Simulation summary

Crystal & Symmetry & Method & Result \\
\hline
BaPt3Si & P4mm & DFT (r2SCAN) & Pt–Si nearest-neighbor distance 2.35 Å; Ba–Pt nearest-neighbor distance 3.09 Å \\
intermetallic Zr$_{2}$Ni$_{3}$PdIn$_{2}$ & P$\bar{4}$m2, tetragonal & DFT (r2SCAN) & Zr–Ni nearest-neighbor distance 2.71 Å; Ni–In nearest-neighbor distance 2.73 Å; Pd–In nearest-neighbor distance 2.77 Å \\
manganese metal (Mn) & Cmcm, orthorhombic & DFT (r2SCAN) & d$_{NN}$(Mn–Mn) 2.69 Å \\
C$_{13}$H$_{10}$N$_{2}$O$_{3}$ & P$\bar{1}$, triclinic & r2SCAN+rVV10 & H–N nearest-neighbor distance 1.02 Å; C–H nearest-neighbor distance 1.08 Å; C–O nearest-neighbor distance 1.23 Å; O–N nearest-neighbor distance 1.23 Å; d$_{NN}$(C–C) 1.38 Å \\
Cs$_{2}$N$_{2}$S & C2/c, monoclinic & r2SCAN+rVV10 & d$_{NN}$(N–N) 1.10 Å; Cs–N nearest-neighbor distance 3.17 Å; Cs–S nearest-neighbor distance 3.54 Å \\
La$_{5}$Si$_{3}$N$_{9}$ & Cmce, orthorhombic & DFT (r2SCAN) & Si–N nearest-neighbor distance 1.71 Å; La–N nearest-neighbor distance 2.41 Å \\
cesium potassium sodium iodide (Cs$_{2}$K$_{3}$NaI$_{6}$) & C2/m, monoclinic & r2SCAN+rVV10 & Na–I nearest-neighbor distance 3.35 Å; K–I nearest-neighbor distance 3.44 Å; Cs–I nearest-neighbor distance 3.73 Å \\
C$_{10}$H$_{8}$N$_{12}$O$_{2}$Zn$_{2}$ & C2/c, monoclinic & r2SCAN+rVV10 & Zn–N nearest-neighbor distance 1.94 Å \\
triclinic C10H10AuN2S8 & No. 2 & r2SCAN+rVV10 & H–C nearest-neighbor distance 1.09 Å; N–C nearest-neighbor distance 1.31 Å; d$_{NN}$(C–C) 1.39 Å; C–S nearest-neighbor distance 1.71 Å; Au–S nearest-neighbor distance 2.32 Å \\
barium strontium uranium oxide (BaSr$_{4}$U$_{3}$O$_{14}$) & Cmce, orthorhombic & DFT (r2SCAN) & U–O nearest-neighbor distance 1.94 Å; Sr–O nearest-neighbor distance 2.46 Å; Ba–O nearest-neighbor distance 2.81 Å \\
intermetallic LaPd$_{2}$Zn & R$\bar{3}$m, rhombohedral & DFT (r2SCAN) & Pd–Zn nearest-neighbor distance 2.61 Å; La–Pd nearest-neighbor distance 3.08 Å \\
barium titanium vanadium oxide (BaTiV$_{2}$O$_{8}$) & P$\bar{3}$m1, trigonal & DFT (r2SCAN) & V–O nearest-neighbor distance 1.65 Å; Ti–O nearest-neighbor distance 1.94 Å; Ba–O nearest-neighbor distance 2.82 Å \\